With DFT (r2SCAN), we obtain for LiZr3 in #59 a formation energy of 0.25 eV/atom.